{"formula": "Nb6 Si1", "sg": "R-3m, No. 166", "xc": "r2SCAN", "formation enthalpy [eV/atom]": -0.14}
{"formula": "Co7 K5 O12", "sg": "P1, No. 1", "xc": "r2SCAN+U", "formation enthalpy [eV/atom]": -1.33}
{"formula": "LaFe4Al8", "sg": "P1", "xc": "r2SCAN", "formation enthalpy [eV/atom]": -0.30}
{"formula": "Al2 Ca1 Mn1 O6", "sg": "C2/c, No. 15", "xc": "r2SCAN+U", "formation enthalpy [eV/atom]": -2.93}
{"formula": "Pd4 Sb1 Sc2 Te3 Ti1", "sg": "P-42m, No. 111", "xc": "r2SCAN", "formation enthalpy [eV/atom]": -0.89}
{"formula": "Cr1 O6 Sc2 Zn1", "sg": "Pmc21, No. 26", "xc": "r2SCAN+U", "formation enthalpy [eV/atom]": -2.87}
{"formula": "Al8 B1 C6 N1", "sg": "P3m1, No. 156", "xc": "r2SCAN+rVV10", "formation enthalpy [eV/atom]": -0.34}
{"formula": "Ca1 Cu4 Mn2 O8", "sg": "I4/mmm, No. 139", "xc": "r2SCAN+U", "formation enthalpy [eV/atom]": -1.44}
{"formula": "Ti4CO2", "sg": "R3m", "xc": "r2SCAN+rVV10", "formation enthalpy [eV/atom]": -1.91}
{"formula": "Pb4 Pd4 V1 Zr3", "sg": "P-43m, No. 215", "xc": "r2SCAN", "formation enthalpy [eV/atom]": -0.45}
{"formula": "iron dioxide", "sg": "Ima2, No. 46", "xc": "r2SCAN+U", "formation enthalpy [eV/atom]": -0.94}
{"formula": "Ag1 Al1 Mn2 Te4", "sg": "I-42m, No. 121", "xc": "r2SCAN+rVV10", "formation enthalpy [eV/atom]": -0.47}
{"formula": "Ba2 Mo1 Pd1 Te4", "sg": "P1, No. 1", "xc": "r2SCAN", "formation enthalpy [eV/atom]": -1.17}
{"formula": "S5 Sc2", "sg": "Immm, No. 71", "xc": "r2SCAN+rVV10", "formation enthalpy [eV/atom]": -1.31}
{"formula": "Sc3MgPtP5", "sg": "R3m", "xc": "r2SCAN+rVV10", "formation enthalpy [eV/atom]": -1.18}
{"formula": "Cs1 Fe1 O2", "sg": "Cc, No. 9", "xc": "r2SCAN+U", "formation enthalpy [eV/atom]": -1.78}